First-principles data

rev-vdW-DF2 run on bare Al(111) surface, ordered monolayer of the phosphonic acid C12H27O3P (R-PO(OH)2 → RPO3* + H2, R = dodecyl), 4.15 molecules per nm², 2 per cell (remark: not checked against measurements) finished: work function of the bare surface = 4.23 eV
optB88-vdW on rev-vdW-DF2 geometries run on bare Ni(111) surface, ordered monolayer of the phosphonic acid C8H19O3P (R-PO(OH)2 → RPO3H* + ½ H2, R = octyl), 3.85 molecules per nm², 1 per cell (remark: not checked against measurements; noisy by about 0.05 eV) finished: work function of the bare surface = 5.39 eV
optB88-vdW on rev-vdW-DF2 geometries run on bare RuAl(110) surface, ordered monolayer of the carboxylic acid C12H25NO2 (R-COOH → RCOO* + ½ H2, R = 11-aminoundecyl), 3.99 molecules per nm², 1 per cell (remark: not checked against measurements; r2SCAN+rVV10's magnetism here may be an artefact; noisy by about 0.05 eV) finished: work function of the bare surface = 4.91 eV
optB88-vdW on rev-vdW-DF2 geometries run on bare Au(111) surface, ordered monolayer of the carboxylic acid C8H8O2 (R-COOH → RCOO* + ½ H2, R = benzyl), 3.92 molecules per nm², 2 per cell (remark: not checked against measurements; noisy by about 0.05 eV; without the herringbone reconstruction) finished: work function of the bare surface = 5.51 eV
optB88-vdW on rev-vdW-DF2 geometries run on bare Ir(111) surface, ordered monolayer of the amine C12H27N (R-NH2 → RNH2*, R = dodecyl), 5.24 molecules per nm², 1 per cell (remark: not checked against measurements; noisy by about 0.05 eV) finished: work function of the bare surface = 5.77 eV
optB88-vdW on rev-vdW-DF2 geometries run on bare Mo(110), ordered monolayer of the thiol C6HF5S (R-SH → RS* + ½ H2, R = pentafluorophenyl), 2.86 molecules per nm², 1 per cell (remark: not checked against measurements; noisy by about 0.05 eV) finished: work function of the bare surface = 4.84 eV
r2SCAN+rVV10 on rev-vdW-DF2 geometries run on bare Ta(110) surface, ordered monolayer of the carboxylic acid C7H6O2 (R-COOH → RCOO* + ½ H2, R = phenyl), 3.72 molecules per nm², 2 per cell (remark: not checked against measurements) finished: work function of the bare surface = 5.01 eV
rev-vdW-DF2 run on bare RuO2(110), ordered monolayer of the phosphonic acid C18H39O3P (R-PO(OH)2 → RPO3H* + H*, R = octadecyl, H* on a surface anion), 5.1 molecules per nm², 2 per cell (remark: not checked against measurements; r2SCAN+rVV10's magnetism here may be an artefact) finished: work function of the bare surface = 5.68 eV